Computed values

[PBEsol ΔSCF on r2SCAN+rVV10 geometries] clean (110) surface of NiAl, C atom (bonded to 3 H and C; 3.7 Å above the adsorbate-free surface's top heavy atom) of intact adsorbed iPrOH, θ = 1.08 nm⁻² (remark: its lab check passed, but had no case like this; the hole is probably overscreened in this small cell): carbon 1s electron binding energy below the Fermi level after calibration against a single experimental peak = 285.45 eV
[RPBE] Rh/Rh(111), single adatom at a B-type step with alternating Rh and Al edge atoms (remark: the same calculation in r2SCAN+rVV10 missed its lab check on metal adatoms; the adatom is metastable, as it's lower once it enters or rearranges the surface; the added element's arrangement is assumed): adatom adsorption energy at the lower step edge, referenced to the isolated atom (negative if bound) = -4.465 eV
[PBEsol] Ca3Ga5 (space group Cmcm), r2SCAN structure, axes a < b < c: ballistic-limit conductance per cross-sectional area, current crossing the (001) plane = 0.198 ×10¹⁵ S/m², ballistic-limit conductance per cross-sectional area, current crossing the (100) plane = 0.338 ×10¹⁵ S/m², ballistic-limit conductance per cross-sectional area, current crossing the (010) plane = 0.169 ×10¹⁵ S/m², ballistic-limit conductance per cross-sectional area, current crossing the (110) plane = 0.319 ×10¹⁵ S/m², ballistic-limit conductance per cross-sectional area, current crossing the (101) plane = 0.329 ×10¹⁵ S/m², ballistic-limit conductance per cross-sectional area, current crossing the (011) plane = 0.181 ×10¹⁵ S/m²
[r2SCAN] cubic zinc selenide ZnSe (space group No. 216), Ca solute atom at an Zn lattice site, coherent TB on (111),, rotation twin, q = 0: Bader charge on Ca at the site closest to the fault plane = 1.48 e, shortest interatomic distance from Ca at the site adjacent to the fault plane (closest site) = 2.744 Å, calcium Bader net charge away from the fault (bulk-like site) = 1.48 e, nearest-neighbor distance of Ca far from the fault = 2.742 Å, ΔV_rel at a site remote from the fault plane = 20.9 Å³
[HSE06 on r2SCAN+rVV10 geometries] 5-layer stack of MoS2 in AbA CaC AcA CaC AcA stacking, sites labeled bottom to top, uppercase for anions and lowercase for cations (remark: not checked against measurements): avg. ESP at layer 2 atoms minus avg. ESP at layer 1 atoms (bottom-up numbering) = 56.6 mV, avg. ESP at layer 3 atoms minus avg. ESP at layer 2 atoms (bottom-up numbering) = -0.1 mV, avg. ESP at layer 4 atoms minus avg. ESP at layer 3 atoms (bottom-up numbering) = -0.2 mV, avg. ESP at layer 5 atoms minus avg. ESP at layer 4 atoms (bottom-up numbering) = -6.5 mV
[LAK on r2SCAN geometries] amorphous oxide with a metal composition of In:Ga:Zn = 1:2:1, O atom (bonded to 2 Ga and 1 Zn; 3.14 Å from the defect) at an O vacancy (charge 0; the missing O was bonded to 3 Ga; nearest metals Ga at 1.5 Å, Ga at 1.7 Å, Ga at 2.6 Å, Ga at 3.4 Å and Zn at 3.4 Å) (remark: such values missed their lab check; a learned potential made the glass): ¹⁷O C_Q = -4.37 MHz
[r2SCAN] amorphous oxide with a metal composition of In:Ga:Zn = 1:3:2, O atom (bonded to 2 Ga and 1 Zn; 2.88 Å from the defect) at interstitial H (charge -1; as H on metal; nearest metals Zn at 1.6 Å, In at 2.1 Å, Ga at 2.4 Å, Ga at 3.1 Å and Ga at 3.2 Å) (remark: not checked against measurements; a learned potential made the glass; usually not the lowest form at this charge; includes a lasting rearrangement of the glass; without the cell's charged background, about 0.2 eV higher per unit of positive charge; with the core hole its sign may differ): initial-state O 1s core-level binding energy shift relative to the O average in the defect-free film = 0.31 eV, initial-state contribution to the O 1s binding energy shift, referenced to the same atom with no defect present = -0.04 eV
[r2SCAN] w-AlN, Re-on-Al substitution: net atomic charge of Re from Bader analysis, defect charge state +4 = 2.43 e, net atomic charge of Re from Bader analysis, defect charge state +3 = 2.21 e, net atomic charge of Re from Bader analysis, defect charge state +2 = 1.97 e, net atomic charge of Re from Bader analysis, defect charge state +1 = 1.64 e, net atomic charge of Re from Bader analysis, defect charge state 0 = 1.24 e, net atomic charge of Re from Bader analysis, defect charge state -1 = 0.90 e
[transition-state theory on r2SCAN+rVV10] amorphous Si3N4 with 4.3 NH2 and 4.3 NH per nm², reaction [C4H10N]H* + Ru(EtCp)2 → [C4H10N]Ru(EtCp)* + EtCpH (Ru(EtCp)2 = bis(ethylcyclopentadienyl)ruthenium) at a full inhibitor layer of butylamine (bound by BuNH2 → C4H11N*; 1.7 per nm²), 1.16 nm² cell, gas at 10 Pa (remark: not checked against measurements; a spectator ligand has slipped on or left its metal; an unconfirmed saddle; its edge-sharing tetrahedra may be unusually reactive; one patch of a glass that a learned potential made; other bonds change too; the slab has a lower form; with estimated vibrations): log10 of the net rate per site in s⁻¹ at 150 °C, ignoring competing reactions = -29.5, log10 of the net rate per site in s⁻¹ at 250 °C, ignoring competing reactions = -24.2, log10 of the net rate per site in s⁻¹ at 350 °C, ignoring competing reactions = -20.5
[optB88-vdW//rev-vdW-DF2] NH2 adsorbed on Ru(0001) precovered with 1.9 chd per nm², 1.59 nm² cell, chd: 1,3-cyclohexadiene (remark: the same calculation in rev-vdW-DF2 missed its lab check on clean surfaces; the clean surface's cell may differ in width): E_ads − E_ads(clean surface), positive if weaker = 0.06 eV
[rev-vdW-DF2] HCOOH* → COOH* + H* on Mo(110) precovered with 10.7 F/nm², slab cell with a surface area of 1.12 nm² (remark: this method missed its lab check on clean surfaces' barriers; the layer has a lower arrangement that the search missed; the barrier may be too high, as the path starts above the reactants' lowest state; the layer rearranges into a higher form than its reference, and a lower one may exist): change in transition-state energy from the clean surface, with both energies relative to the gas = 0.32 eV
[RPBE] hexagonal Co (space group No. 194), FM: a-axis lattice constant = 2.516 Å, c = 4.067 Å
[r2SCAN+rVV10] monoclinic P21/c HfO₂ co-doped with Sc (6.25%) and Nb (6.25%) on the cation sublattice, relaxed lattice parameters and positions (zero stress), one Hf₂₈Sc₂Nb₂O₆₄ SQS, no configurational averaging: mean Born charge of scandium = 3.98 e, mean Born charge of hafnium = 5.17 e, mean Born charge of niobium = 6.18 e, mean Born charge of oxygen = -2.58 e
[HSE06+rVV10 on r2SCAN+rVV10 geometries] Mn adatom on a free-standing 1H-MoTe₂ monolayer with a V_Te2 column vacancy (top and bottom Te of the same column missing), as adsorbed, periodic sheet model with 61 atoms: highest occupied eigenvalue aligned to the electrostatic vacuum potential on the atom's side = -4.94 eV, LUMO level, with the atom-side vacuum level as zero = -4.07 eV
[HSE06] monoclinic HfO2 (space group P21/c), C on O's site next to a vacancy of O, charge +1, spin 1/2, on the O site with 4 Hf at a mean 2.20 Å and the O site with 3 Hf at a mean 2.08 Å, about C1 symmetry, nucleus: O with 3 Hf at 2.05 to 2.12 Å, 4.4 Å from the atom with the most spin (remark: this charge is never the stable one): integrated p spin density inside the atomic PAW sphere = 0.014 electrons
[r2SCAN] amorphous oxide of Ga and Zn in the atomic ratio 1:5, Zn atom (bonded to 4 O at 1.94 to 2.00 Å), pristine, quenched model 1 (remark: such values missed their lab check; a learned potential made the glass): ⁶⁷Zn quadrupole coupling C_Q (eQV_zz/h) = -10.4 MHz, EFG asymmetry parameter η = 0.68